First-principles data

formula  space group  system  method  remark  result
Zn₂AsBr  R-3m  -  r2SCAN  -  unit-cell parameter a 3.852 Å; unit-cell edge length c 19.15 Å; density ρ 5.782 g/cm³; average nearest-neighbor distance ⟨dNN⟩ 2.647 Å
Mo₂O₃S₃  C2/m  -  PBEsol  -  E_form -0.99 eV per atom
KNbH3  Pm-3m  -1% biaxial strain in the (111) plane  PET-OMAD-S (machine-learned potential)  -  volume per atom 12.1 Å3/atom
CsCl-type InPd  -  -  r2SCAN  -  volume per atom 17.5 Å3/atom
ordered ReS₀.₂₅Te₁.₇₅  P3m1  -  rev-vdW-DF2  doubtful  net magnetic moment μ 0.15 μB per atom
Ga₆P₄SbAs  Pm  -3.6% biaxial strain in the (001) plane, other dimensions held  HSE06@PBE  -  calculated min. direct gap 0.939 eV
Co₂Ir  P-3m1  -  LDA  -  net magnetic moment μ 1.01 μB per atom
CdMn₅O₈  F222  -  r2SCAN  -  net magnetic moment μ 0.36 μB per atom